Computed values

Task: estimate the r2SCAN and r2SCAN+rVV10 result for CaCd2Sb2 (P-3m1).
Answer: electronic contribution to the dielectric constant 13.4, ionic dielectric constant ε_ion 8.55, index of refraction (n) 3.66, birefringence 0.160, reflectivity below the band gap 0.326 and electronic polarizability αe 27.3 Å³ per formula unit

Q: What does HSE06 give for BaAgBSe3 (C2/m)?
A: The electronic contribution to the dielectric constant is 5.90, the index of refraction (n) is 2.43, the birefringence is 0.311, the reflectivity below the band gap is 0.174 and the electronic polarizability αe is 22.5 Å³ per formula unit.

Task: estimate the HSE06 result for GaAl2As3 (Cc).
Answer: electronic contribution to the dielectric constant 8.92, index of refraction (n) 2.99, birefringence 0.006, reflectivity below the band gap 0.248 and electronic polarizability αe 23.7 Å³ per formula unit

Task: estimate the HSE06 result for Ba3Mo2O8 (C2).
Answer: electronic contribution to the dielectric constant 3.75, index of refraction (n) 1.94, birefringence 0.018, reflectivity below the band gap 0.102 and electronic polarizability αe 25.1 Å³ per formula unit